When a surface Rh atom (bonded to 9 Rh, and to O of the adsorbate; 0.1 Å above the adsorbate-free surface's top heavy atom; one of 3 alike) beside intact adsorbed O2 on bare Rh(111) (coverage 1.01 per nm²) is calculated with r2SCAN+rVV10, the length of the shortest rhodium–rhodium bond is 2.66 angstrom, the longest Rh–Rh bond is 2.74 angstrom and the Rh–O bond length to the adsorbate is 2.08 angstrom.